{"compound": "BaY2Si6", "space_group": "P6/mmm, #191", "method": "r²SCAN", "resistivity times mean free path along worst axis [×10⁻¹⁶ Ω m²]": 20.5}
{"compound": "Sr2Pd3Sn4", "space_group": "Fmmm, #69", "method": "r²SCAN", "resistivity times mean free path along worst axis [×10⁻¹⁶ Ω m²]": 22.0}
{"compound": "Pt2Ge3", "space_group": "R-3c, #167", "method": "r²SCAN", "resistivity times mean free path along worst axis [×10⁻¹⁶ Ω m²]": 32.4}
{"compound": "Ba3Ag2Au4", "space_group": "C2/m, #12", "method": "r²SCAN", "mean Bader charge (Ba) [e]": 1.35, "mean Bader charge (Ag) [e]": -0.38, "mean Bader charge (Au) [e]": -0.82}